DFT results

the reaction CH2NH* → CHNH* + H* on Si-terminated tetragonal WSi2(112) was studied in harmonic transition-state theory on rev-vdW-DF2 (remark: this method missed its lab check on barriers), where its log10 of the forward rate coefficient in s⁻¹ at 200 °C equals 2.3, its log10 of the forward rate coefficient in s⁻¹ at 300 °C equals 4.2, its log10 of the forward rate coefficient in s⁻¹ at 400 °C equals 5.5, its log10 of the reverse rate constant in s⁻¹ at 300 °C, per site at unit coverages equals 5.1 and its log10 of the probability of reaction per surface impingement from the gas at 300 °C equals 0.0.

Within harmonic transition-state theory on rev-vdW-DF2, the reaction BC* → B* + C* on Al/Ni-terminated NiAl(110) (remark: this method missed its lab check on barriers; the saddle has no imaginary mode on a rigid slab) is found to have a log10 of the forward rate coefficient in s⁻¹ at 200 °C of -0.2, a log10 of the forward rate coefficient in s⁻¹ at 300 °C of 2.1, a log10 of the forward rate coefficient in s⁻¹ at 400 °C of 3.7 and a log10 of the reverse rate constant in s⁻¹ at 300 °C, per site at unit coverages of 2.2.